Relaxed structures from a DFT study of interstitial Ar at the 90° Shockley partial in Si (Fd-3m)

They can include metastable forms and reference structures, such as a clean host or a free molecule. Learned potentials proposed many of the starting structures, and made any amorphous part.

The host after the guest has left (Si576), relaxed in r2SCAN:
576
Lattice="18.8433 -18.9121 -0.0004 21.0148 18.9121 -0.0003 0 0 15.3992" pbc="T T T"
Si 16.459 -12.99 0.039
Si 23.085 -12.997 0.045
Si 18.671 -12.211 0.036
Si 25.258 -12.161 0.039
Si 18.627 -9.854 -0.002
Si 11.954 -9.809 0.025
Si 7.472 -6.656 0.046
Si 9.702 -5.786 0.043
Si 31.716 -2.781 0.048
Si 30.868 3.515 0.033
Si 30.791 5.887 0.027
Si 33.004 6.722 0.036
Si 28.496 9.857 0.025
Si 15.155 12.182 0.02
Si 21.75 12.205 0.031
Si 17.333 13.006 0.027
Si 23.966 12.991 0.041
Si 21.01 -16.156 0.094
Si 16.563 -15.349 0.076
Si 9.69 -3.371 0.066
Si 5.062 -2.752 0.102
Si 25.731 -0.6 0.132
Si 35.368 2.766 0.081
Si 8.649 2.896 0.128
Si 4.343 3.563 0.098
Si 17.233 15.359 0.07
Si 23.866 15.352 0.081
Si 19.413 16.161 0.082
Si 31.44 -0.418 0.191
Si 37.949 -0.392 0.17
Si 2.481 0.398 0.18
Si 35.694 0.409 0.211
Si 4.737 -0.396 0.254
Si 9.09 0.617 0.532
Si 27.902 -0.622 1.231
Si 11.359 0.63 1.428
Si 28.472 -2.866 1.745
Si 15.739 -0.393 1.7
Si 30.718 -6.767 1.845
Si 13.141 -3.47 1.827
Si 15.44 -2.739 1.827
Si 22.291 -0.404 1.828
Si 18.002 0.395 1.77
Si 24.505 0.379 1.847
Si 18.289 2.743 1.825
Si 24.985 2.707 1.838
Si 11.778 2.911 1.786
Si 27.322 3.426 1.788
Si 20.528 3.543 1.842
Si 13.992 3.601 1.806
Si 14.052 5.941 1.843
Si 21.927 -9.871 1.925
Si 15.294 -9.834 1.928
Si 28.517 -9.797 1.868
Si 17.523 -9.058 1.92
Si 24.12 -9.078 1.919
Si 17.544 -6.696 1.883
Si 24.114 -6.748 1.888
Si 26.32 -6.025 1.878
Si 13.08 -5.851 1.88
Si 19.772 -5.914 1.881
Si 32.885 -5.932 1.927
Si 26.334 -3.719 1.859
Si 19.863 -3.555 1.851
Si 22.088 -2.76 1.854
Si 27.357 5.825 1.859
Si 20.636 5.903 1.874
Si 29.609 6.631 1.943
Si 16.259 6.708 1.867
Si 22.871 6.688 1.884
Si 9.687 6.798 1.863
Si 16.276 9.053 1.899
Si 22.9 9.053 1.917
Si 11.895 9.825 1.859
Si 25.132 9.837 1.924
Si 18.474 9.854 1.912
Si 18.433 12.209 1.946
Si 17.696 -16.148 2.009
Si 19.892 -15.359 2.011
Si 13.105 -13 1.971
Si 19.782 -13.006 1.968
Si 15.329 -12.204 1.962
Si 21.977 -12.219 1.965
Si 10.816 -9.02 1.953
Si 10.823 -6.617 1.958
Si 6.315 -5.89 1.976
Si 32.808 -3.585 1.963
Si 6.241 -3.517 2.014
Si 8.461 -2.65 2.027
Si 34.96 -2.75 1.994
Si 31.981 2.706 2.005
Si 5.441 2.764 2.034
Si 34.203 3.541 2.003
Si 7.57 3.658 2.041
Si 7.509 5.989 1.97
Si 29.61 9.035 1.952
Si 25.105 12.21 1.96
Si 20.634 12.998 1.959
Si 20.527 15.355 1.999
Si 22.726 16.146 2.013
Si 1.411 -0.406 2.098
Si 34.547 -0.408 2.123
Si 39.018 0.405 2.088
Si 32.232 0.345 2.246
Si 5.806 0.417 2.203
Si 8.086 -0.313 2.391
Si 12.373 -0.303 3.424
Si 27.755 0.328 3.425
Si 14.666 0.409 3.602
Si 29.609 -6.008 3.74
Si 29.58 -3.687 3.681
Si 12.019 -2.644 3.744
Si 19.032 -0.403 3.726
Si 28.357 2.635 3.746
Si 14.999 2.753 3.724
Si 10.778 3.759 3.737
Si 25.22 -9.839 3.847
Si 14.163 -9.051 3.848
Si 20.842 -9.064 3.845
Si 27.421 -9.072 3.806
Si 27.413 -6.759 3.798
Si 14.186 -6.67 3.811
Si 20.858 -6.708 3.812
Si 16.438 -5.906 3.804
Si 23.067 -5.914 3.808
Si 23.148 -3.561 3.783
Si 16.53 -3.542 3.764
Si 18.785 -2.758 3.774
Si 25.358 -2.778 3.761
Si 25.542 -0.415 3.759
Si 21.268 0.406 3.758
Si 21.608 2.751 3.768
Si 17.223 3.539 3.753
Si 23.882 3.531 3.767
Si 17.325 5.897 3.787
Si 23.979 5.895 3.805
Si 10.782 6.064 3.775
Si 12.999 6.749 3.772
Si 19.542 6.695 3.802
Si 26.238 6.652 3.795
Si 26.26 9.039 3.84
Si 12.995 9.072 3.784
Si 19.57 9.054 3.832
Si 21.787 9.842 3.845
Si 15.188 9.856 3.819
Si 15.146 12.197 3.848
Si 21.009 -16.159 3.943
Si 16.56 -15.352 3.928
Si 16.458 -12.993 3.891
Si 23.083 -13.002 3.896
Si 18.671 -12.21 3.888
Si 25.256 -12.17 3.891
Si 11.924 -9.852 3.877
Si 18.629 -9.851 3.851
Si 7.471 -6.658 3.896
Si 9.701 -5.787 3.894
Si 9.691 -3.372 3.916
Si 31.726 -2.858 3.915
Si 35.364 2.761 3.934
Si 30.709 3.369 3.893
Si 4.342 3.559 3.949
Si 30.71 5.789 3.884
Si 32.945 6.66 3.889
Si 28.493 9.856 3.876
Si 21.75 12.203 3.879
Si 17.328 13.006 3.872
Si 23.966 12.99 3.889
Si 17.222 15.359 3.912
Si 23.867 15.351 3.929
Si 19.404 16.158 3.926
Si 5.063 -2.753 3.95
Si 37.914 -0.398 3.997
Si 2.483 0.396 4.029
Si 35.64 0.397 4.031
Si 8.653 2.895 3.978
Si 4.74 -0.397 4.103
Si 31.245 -0.58 4.263
Si 9.096 0.617 4.383
Si 28.974 -0.62 5.168
Si 11.364 0.63 5.281
Si 28.609 -2.894 5.619
Si 15.725 -0.393 5.563
Si 17.98 0.398 5.645
Si 11.781 2.912 5.638
Si 28.521 -9.81 5.724
Si 30.713 -6.759 5.679
Si 17.543 -6.697 5.734
Si 24.149 -6.708 5.732
Si 13.076 -5.854 5.731
Si 19.773 -5.91 5.733
Si 26.353 -5.939 5.71
Si 19.87 -3.552 5.703
Si 26.401 -3.602 5.678
Si 13.137 -3.473 5.68
Si 22.099 -2.75 5.706
Si 15.434 -2.74 5.683
Si 22.332 -0.397 5.683
Si 24.563 0.405 5.694
Si 18.285 2.745 5.68
Si 24.955 2.743 5.707
Si 20.526 3.546 5.698
Si 27.258 3.48 5.683
Si 13.996 3.601 5.659
Si 14.054 5.941 5.693
Si 20.634 5.905 5.726
Si 27.334 5.859 5.731
Si 16.261 6.709 5.714
Si 22.87 6.688 5.736
Si 9.69 6.789 5.716
Si 16.275 9.056 5.74
Si 11.893 9.83 5.701
Si 13.091 -13.017 5.817
Si 19.788 -13 5.817
Si 15.318 -12.211 5.808
Si 21.984 -12.207 5.814
Si 21.941 -9.854 5.774
Si 15.289 -9.841 5.777
Si 17.519 -9.06 5.77
Si 10.81 -9.026 5.803
Si 24.137 -9.05 5.766
Si 10.82 -6.621 5.808
Si 32.897 -5.967 5.784
Si 6.314 -5.891 5.825
Si 32.825 -3.635 5.827
Si 34.964 -2.758 5.844
Si 31.954 2.662 5.843
Si 34.179 3.524 5.842
Si 7.511 5.986 5.821
Si 29.593 6.626 5.799
Si 29.606 9.031 5.802
Si 22.899 9.052 5.766
Si 25.132 9.833 5.771
Si 18.476 9.851 5.761
Si 18.432 12.207 5.792
Si 25.105 12.206 5.807
Si 20.633 12.995 5.807
Si 20.526 15.352 5.843
Si 17.699 -16.147 5.856
Si 19.896 -15.355 5.859
Si 6.241 -3.519 5.863
Si 8.461 -2.651 5.876
Si 1.401 -0.409 5.936
Si 39.002 0.402 5.915
Si 5.443 2.762 5.883
Si 7.571 3.655 5.89
Si 22.725 16.143 5.859
Si 34.587 -0.412 5.988
Si 5.811 0.416 6.05
Si 32.295 0.315 6.133
Si 8.089 -0.314 6.239
Si 28.025 0.313 7.228
Si 12.373 -0.303 7.282
Si 25.739 -0.406 7.522
Si 14.666 0.411 7.466
Si 27.42 -9.054 7.648
Si 27.417 -6.735 7.633
Si 29.631 -6.044 7.608
Si 29.636 -3.738 7.563
Si 16.536 -3.54 7.615
Si 23.186 -3.539 7.623
Si 18.795 -2.753 7.625
Si 25.408 -2.75 7.601
Si 12.017 -2.644 7.596
Si 19.057 -0.401 7.58
Si 21.304 0.407 7.615
Si 28.399 2.649 7.583
Si 15.002 2.755 7.58
Si 21.606 2.756 7.628
Si 17.228 3.542 7.611
Si 23.868 3.545 7.639
Si 10.777 3.756 7.589
Si 17.326 5.901 7.64
Si 10.783 6.06 7.629
Si 12.996 6.753 7.619
Si 12.993 9.077 7.631
Si 16.459 -12.99 7.736
Si 23.087 -12.997 7.744
Si 18.674 -12.204 7.735
Si 25.258 -12.164 7.739
Si 11.927 -9.848 7.725
Si 18.636 -9.845 7.698
Si 25.224 -9.831 7.694
Si 20.85 -9.054 7.693
Si 14.166 -9.048 7.697
Si 7.47 -6.657 7.746
Si 14.189 -6.667 7.66
Si 20.875 -6.696 7.659
Si 16.442 -5.903 7.654
Si 23.088 -5.895 7.653
Si 9.699 -5.787 7.744
Si 30.731 3.381 7.739
Si 30.72 5.797 7.732
Si 23.972 5.906 7.665
Si 19.546 6.692 7.658
Si 26.225 6.673 7.663
Si 32.951 6.666 7.737
Si 19.571 9.051 7.684
Si 26.254 9.052 7.699
Si 15.194 9.839 7.671
Si 21.789 9.836 7.7
Si 28.492 9.857 7.726
Si 15.158 12.171 7.701
Si 21.751 12.198 7.729
Si 17.334 13 7.72
Si 23.967 12.984 7.739
Si 21.015 -16.157 7.789
Si 16.56 -15.35 7.771
Si 9.689 -3.372 7.767
Si 31.769 -2.888 7.781
Si 5.061 -2.755 7.798
Si 37.942 -0.397 7.848
Si 35.364 2.759 7.774
Si 8.65 2.895 7.828
Si 4.346 3.563 7.796
Si 23.867 15.346 7.777
Si 17.233 15.353 7.759
Si 19.412 16.156 7.773
Si 4.741 -0.398 7.944
Si 2.488 0.398 7.863
Si 35.682 0.399 7.884
Si 31.327 -0.608 8.147
Si 9.088 0.617 8.233
Si 29.068 -0.61 9.084
Si 11.354 0.63 9.131
Si 15.748 -0.392 9.419
Si 30.727 -6.775 9.548
Si 26.432 -3.589 9.525
Si 13.14 -3.47 9.529
Si 19.894 -3.541 9.548
Si 28.644 -2.888 9.469
Si 15.439 -2.737 9.533
Si 22.131 -2.739 9.547
Si 22.434 -0.391 9.512
Si 18.017 0.395 9.507
Si 24.706 0.396 9.496
Si 18.295 2.745 9.538
Si 11.778 2.91 9.489
Si 27.289 3.481 9.525
Si 13.99 3.607 9.508
Si 14.05 5.948 9.543
Si 15.296 -9.834 9.624
Si 21.948 -9.846 9.621
Si 28.518 -9.797 9.57
Si 17.527 -9.052 9.618
Si 24.143 -9.04 9.614
Si 17.555 -6.69 9.581
Si 24.161 -6.697 9.579
Si 32.915 -5.99 9.636
Si 13.079 -5.851 9.58
Si 19.788 -5.901 9.579
Si 26.366 -5.927 9.556
Si 24.99 2.742 9.552
Si 20.539 3.539 9.566
Si 20.639 5.9 9.585
Si 27.347 5.86 9.578
Si 29.603 6.634 9.646
Si 16.258 6.711 9.567
Si 22.877 6.679 9.605
Si 9.687 6.798 9.563
Si 22.901 9.047 9.627
Si 16.275 9.056 9.598
Si 11.898 9.82 9.56
Si 25.132 9.832 9.635
Si 18.475 9.851 9.611
Si 18.435 12.205 9.642
Si 17.71 -16.142 9.698
Si 19.904 -15.349 9.704
Si 13.102 -13.009 9.664
Si 19.794 -12.994 9.664
Si 15.327 -12.204 9.656
Si 21.99 -12.2 9.661
Si 10.814 -9.021 9.651
Si 10.822 -6.617 9.656
Si 6.312 -5.889 9.675
Si 32.865 -3.665 9.682
Si 6.238 -3.517 9.713
Si 34.991 -2.763 9.697
Si 8.458 -2.65 9.726
Si 31.978 2.667 9.688
Si 5.44 2.764 9.733
Si 34.197 3.532 9.688
Si 7.569 3.657 9.74
Si 7.51 5.989 9.67
Si 29.61 9.037 9.65
Si 25.103 12.206 9.664
Si 20.636 12.994 9.656
Si 20.53 15.35 9.692
Si 22.728 16.143 9.706
Si 1.428 -0.406 9.778
Si 34.646 -0.411 9.837
Si 39.047 0.411 9.752
Si 5.801 0.416 9.9
Si 32.372 0.324 9.983
Si 8.081 -0.313 10.09
Si 12.367 -0.302 11.125
Si 28.106 0.33 11.12
Si 14.657 0.413 11.303
Si 29.647 -3.724 11.425
Si 25.428 -2.744 11.448
Si 12.016 -2.644 11.444
Si 19.127 -0.403 11.434
Si 25.819 -0.406 11.395
Si 28.436 2.667 11.431
Si 14.997 2.757 11.425
Si 10.775 3.759 11.437
Si 18.643 -9.838 11.546
Si 25.225 -9.828 11.543
Si 14.173 -9.04 11.544
Si 20.857 -9.048 11.541
Si 27.42 -9.047 11.498
Si 14.195 -6.66 11.508
Si 20.883 -6.69 11.507
Si 27.419 -6.726 11.486
Si 29.634 -6.033 11.465
Si 16.449 -5.897 11.5
Si 23.098 -5.888 11.501
Si 16.546 -3.534 11.46
Si 23.202 -3.532 11.471
Si 18.809 -2.75 11.468
Si 21.417 0.387 11.478
Si 21.645 2.742 11.488
Si 17.221 3.545 11.457
Si 23.922 3.502 11.514
Si 17.323 5.902 11.49
Si 23.995 5.876 11.528
Si 10.781 6.064 11.476
Si 26.249 6.647 11.527
Si 19.541 6.698 11.506
Si 12.996 6.754 11.475
Si 12.994 9.077 11.492
Si 19.569 9.057 11.535
Si 15.193 9.844 11.53
Si 21.786 9.844 11.55
Si 21.01 -16.156 11.641
Si 16.583 -15.338 11.616
Si 16.473 -12.98 11.583
Si 23.085 -12.996 11.593
Si 18.684 -12.197 11.583
Si 25.257 -12.161 11.588
Si 11.935 -9.838 11.573
Si 7.47 -6.655 11.594
Si 9.7 -5.785 11.592
Si 9.688 -3.37 11.615
Si 31.802 -2.91 11.617
Si 35.394 2.772 11.614
Si 30.762 3.402 11.581
Si 4.343 3.563 11.647
Si 30.736 5.813 11.577
Si 32.965 6.678 11.584
Si 26.263 9.036 11.556
Si 28.495 9.86 11.575
Si 15.16 12.179 11.57
Si 21.749 12.205 11.581
Si 17.339 12.996 11.573
Si 23.965 12.992 11.591
Si 17.243 15.346 11.615
Si 23.865 15.352 11.63
Si 19.421 16.155 11.624
Si 5.061 -2.752 11.65
Si 38.001 -0.392 11.679
Si 2.478 0.398 11.725
Si 35.776 0.421 11.698
Si 8.649 2.896 11.678
Si 4.735 -0.396 11.802
Si 31.439 -0.622 11.964
Si 9.087 0.617 12.082
Si 29.231 -0.6 12.917
Si 11.354 0.63 12.979
Si 15.739 -0.391 13.247
Si 28.639 -2.849 13.323
Si 18.003 0.396 13.319
Si 11.776 2.911 13.337
Si 28.519 -9.797 13.418
Si 30.719 -6.756 13.411
Si 17.557 -6.685 13.429
Si 24.16 -6.695 13.431
Si 19.789 -5.901 13.426
Si 26.367 -5.911 13.409
Si 13.082 -5.847 13.428
Si 26.419 -3.566 13.392
Si 13.142 -3.468 13.375
Si 19.894 -3.54 13.393
Si 15.441 -2.736 13.376
Si 22.134 -2.746 13.396
Si 22.539 -0.409 13.41
Si 18.291 2.745 13.376
Si 25.058 2.7 13.445
Si 27.364 3.431 13.413
Si 20.533 3.544 13.396
Si 13.99 3.603 13.357
Si 27.378 5.829 13.45
Si 14.051 5.943 13.394
Si 20.636 5.903 13.426
Si 16.257 6.71 13.419
Si 22.873 6.686 13.44
Si 9.687 6.798 13.412
Si 11.895 9.834 13.416
Si 13.123 -12.985 13.511
Si 19.791 -12.996 13.516
Si 15.344 -12.191 13.503
Si 21.988 -12.202 13.512
Si 15.304 -9.823 13.473
Si 21.947 -9.847 13.472
Si 10.821 -9.014 13.5
Si 17.532 -9.047 13.466
Si 24.143 -9.039 13.463
Si 10.825 -6.613 13.504
Si 32.906 -5.964 13.501
Si 6.314 -5.889 13.526
Si 34.988 -2.763 13.543
Si 24.892 0.334 13.463
Si 32.031 2.71 13.515
Si 34.235 3.56 13.528
Si 7.509 5.989 13.519
Si 29.622 6.646 13.496
Si 29.616 9.045 13.497
Si 16.276 9.055 13.452
Si 22.901 9.052 13.469
Si 25.132 9.837 13.477
Si 18.475 9.854 13.464
Si 18.435 12.208 13.499
Si 25.104 12.21 13.51
Si 20.634 12.999 13.51
Si 20.529 15.356 13.549
Si 17.702 -16.142 13.556
Si 19.898 -15.352 13.559
Si 32.842 -3.632 13.562
Si 6.239 -3.517 13.564
Si 8.459 -2.65 13.576
Si 1.411 -0.403 13.647
Si 34.77 -0.398 13.634
Si 39.019 0.408 13.632
Si 5.44 2.765 13.583
Si 7.569 3.658 13.59
Si 22.727 16.147 13.562
Si 32.57 0.386 13.719
Si 5.802 0.417 13.752
Si 8.082 -0.313 13.94
Si 12.372 -0.303 14.972
Si 14.665 0.41 15.148
Si 29.278 0.391 15.069
Si 19.076 -0.401 15.246
Si 27.421 -9.048 15.344
Si 27.415 -6.727 15.335
Si 29.622 -5.998 15.325
Si 16.452 -5.893 15.349
Si 29.599 -3.677 15.287
Si 23.114 -3.608 15.33
Si 16.544 -3.532 15.307
Si 25.319 -2.883 15.343
Si 18.803 -2.751 15.312
Si 12.019 -2.644 15.293
Si 21.332 0.399 15.263
Si 21.621 2.749 15.316
Si 28.646 2.692 15.295
Si 14.999 2.754 15.273
Si 17.223 3.541 15.302
Si 23.892 3.527 15.327
Si 10.775 3.759 15.287
Si 17.325 5.899 15.338
Si 10.78 6.064 15.325
Si 12.996 6.75 15.322
Si 12.994 9.072 15.338
Si 25.224 -9.827 15.393
Si 20.838 -9.074 15.393
Si 14.187 -9.024 15.395
Si 20.85 -6.724 15.358
Si 14.201 -6.65 15.358
Si 23.057 -5.946 15.356
Si 23.984 5.893 15.358
Si 19.542 6.696 15.352
Si 26.239 6.661 15.357
Si 26.261 9.046 15.396
Si 19.57 9.055 15.384
Si 15.191 9.846 15.38
Si 21.787 9.843 15.396
